First-principles data

β-gold monoselenide [C2/m] by HSE06 + SOC -> conduction-band effective mass along the lightest axis 0.13 m_0, maximum electron effective mass m*_e,max over all directions 2.2 m_0, density of states effective mass for electrons 0.62 m_0, effective density of states in the conduction band at 300 K 1.2e+19 cm^-3, hole effective mass 0.34 m_0, smallest eigenvalue of the hole effective mass tensor 0.22 m_0
Cu2SnS3 [Cc] by HSE06 + SOC -> conduction-band effective mass along the lightest axis 0.13 m_0, maximum electron effective mass m*_e,max over all directions 0.15 m_0, density of states effective mass for electrons 0.13 m_0, effective density of states in the conduction band at 300 K 1.1e+18 cm^-3, hole effective mass 0.56 m_0, smallest eigenvalue of the hole effective mass tensor 0.24 m_0; vs measured: Cu2SnS3 (phase not stated): hole mass = 1.8 m_e
Ag2MnO6P [C2/m] by HSE06 hybrid DFT -> conduction-band effective mass along the lightest axis 0.94 m_0, density of states effective mass for electrons 3.3 m_0, effective density of states in the conduction band at 300 K 1.5e+20 cm^-3, hole effective mass 3.3 m_0, smallest eigenvalue of the hole effective mass tensor 1.8 m_0, m_h* in the heaviest direction 12 m_0
Chevrel-phase Mo6SrS8 by HSE06 hybrid DFT -> conduction-band effective mass along the lightest axis 0.82 m_0, maximum electron effective mass m*_e,max over all directions 1.0 m_0, density of states effective mass for electrons 2.5 m_0, effective density of states in the conduction band at 300 K 9.8e+19 cm^-3, hole effective mass 1.1 m_0, smallest eigenvalue of the hole effective mass tensor 0.99 m_0
tetragonal spinel copper manganite by HSE06 hybrid DFT -> conduction-band effective mass along the lightest axis 0.91 m_0, maximum electron effective mass m*_e,max over all directions 3.5 m_0, density of states effective mass for electrons 2.1 m_0, effective density of states in the conduction band at 300 K 7.5e+19 cm^-3, hole effective mass 0.93 m_0, smallest eigenvalue of the hole effective mass tensor 0.45 m_0
orthorhombic Cu2GeSe3 [Imm2] by HSE06 + SOC -> conduction-band effective mass along the lightest axis 0.15 m_0, maximum electron effective mass m*_e,max over all directions 0.30 m_0, density of states effective mass for electrons 0.42 m_0, effective density of states in the conduction band at 300 K 6.8e+18 cm^-3, hole effective mass 0.37 m_0, smallest eigenvalue of the hole effective mass tensor 0.17 m_0; vs measured: hole mass = 0.4 m_e
ScInSe2 [R3m] by HSE06 + SOC -> conduction-band effective mass along the lightest axis 0.30 m_0, maximum electron effective mass m*_e,max over all directions 0.43 m_0, density of states effective mass for electrons 1.2 m_0, effective density of states in the conduction band at 300 K 3.3e+19 cm^-3, hole effective mass 0.22 m_0, smallest eigenvalue of the hole effective mass tensor 0.11 m_0
Cu9SbAs2S12 [I-42m] by HSE06 + SOC -> conduction-band effective mass along the lightest axis 0.41 m_0, maximum electron effective mass m*_e,max over all directions 1.1 m_0, density of states effective mass for electrons 0.74 m_0, effective density of states in the conduction band at 300 K 1.6e+19 cm^-3, hole effective mass 0.69 m_0, smallest eigenvalue of the hole effective mass tensor 0.66 m_0